At the transition-state theory on r²SCAN+rVV10 level, the reaction Si-O + NH3 → Si-NH2 + H-O of one molecule with one Si-O bond in SiO2 in a low-density amorphous state (scission of a representative 1.63 Å bond, with 4 O around the attacked silicon and 2 Si subtending 127° at the leaving oxygen) (remark: not checked against measurements; the glass is a bond-switching model; other bonds change too; includes the molecule's move from another atom, where it may react more easily; no tunnelling or back reaction) shows a common logarithm of the preexponential factor A in s⁻¹ (T = 25 °C, zero-point contribution included) of 14.6, a log10 of the reaction rate constant k in s⁻¹ at 400 °C, starting from the molecular precursor state beside the bond of -4.9, a common logarithm of the preexponential factor A in s⁻¹ (T = 400 °C, zero-point contribution included) of 13.5, a log10 of the reaction rate constant k in s⁻¹ at 900 °C, starting from the molecular precursor state beside the bond of 2.6 and a common logarithm of the preexponential factor A in s⁻¹ (T = 900 °C, zero-point contribution included) of 13.2.

According to transition-state theory on r²SCAN+rVV10, the reaction Si-O + H2S → Si-SH + H-O of one molecule with one Si-O bond in OSG network (SiCOH) of composition Si32C16O48H32 whose bridging units are 25% CH2 (a single 1.64 Å bond, picked for its low TS energy, between the attacked Si (bound to 3 O, 1 C) and the leaving O (bound to 2 Si, bond angle 135°)) (remark: not checked against measurements; the glass is a bond-switching model; rough, as the saddle's unstable mode wasn't resolved; no tunnelling or back reaction) has a common logarithm of the preexponential factor A in s⁻¹ (T = 900 °C, zero-point contribution included) of 11.2.

At the transition-state theory on r²SCAN+rVV10 level, the reaction Si-O + NH3 → Si-NH2 + H-O of one molecule with one Si-O bond in amorphous Hf2Si2O5N2 (at one 1.6 Å bond picked as typical, with the attacked Si bonded to 2 O and 2 N, and the leaving O to 1 Si and 2 Hf at angles of 94° and 154° to the bond) (remark: not checked against measurements; a learned potential made the glass; other bonds change too; the highest of 3 saddles; includes the molecule's move from another atom, where it may react more easily; rough, as the saddle's unstable mode wasn't resolved; a higher saddle may lie on the way; no tunnelling or back reaction) shows a common logarithm of the preexponential factor A in s⁻¹ (T = 25 °C, zero-point contribution included) of 14.1, a common logarithm of the preexponential factor A in s⁻¹ (T = 400 °C, zero-point contribution included) of 13.2 and a common logarithm of the preexponential factor A in s⁻¹ (T = 900 °C, zero-point contribution included) of 12.9.

According to transition-state theory on r²SCAN+rVV10, the reaction Si-N + HCl → Si-Cl + H-N of one molecule with one Si-N bond in Si2N2O glass (for a single 1.73 Å bond selected for its low transition-state energy, attacked Si coordinated by 1 O and 3 N, leaving N by 3 Si at 93° and 156° to that bond) (remark: not checked against measurements; a learned potential made the glass; rough, as the saddle's unstable mode wasn't resolved; the attacked bond doesn't fully break; a higher saddle may lie on the way; no tunnelling or back reaction) has a common logarithm of the preexponential factor A in s⁻¹ (T = 25 °C, zero-point contribution included) of 12.2, a log10 of the reaction rate constant k in s⁻¹ at 400 °C, starting from the molecular precursor state beside the bond of 7.4, a log₁₀ of the pseudo-first-order rate constant per bond in s⁻¹, in equilibrium with gas at 1 bar and 400 °C of -2.6, a common logarithm of the preexponential factor A in s⁻¹ (T = 400 °C, zero-point contribution included) of 12.3, a log10 of the reaction rate constant k in s⁻¹ at 900 °C, starting from the molecular precursor state beside the bond of 9.5 and a log₁₀ of the pseudo-first-order rate constant per bond in s⁻¹, in equilibrium with gas at 1 bar and 900 °C of 0.6.